Simulation summary

Cs3PaNp2S6 (space group C2/m) was studied in r2SCAN+rVV10, where its avg. Bader charge (Cs) equals 0.75 e, its avg. Bader charge (Pa) equals 2.14 e, its avg. Bader charge (Np) equals 1.81 e and its avg. Bader charge (S) equals -1.34 e.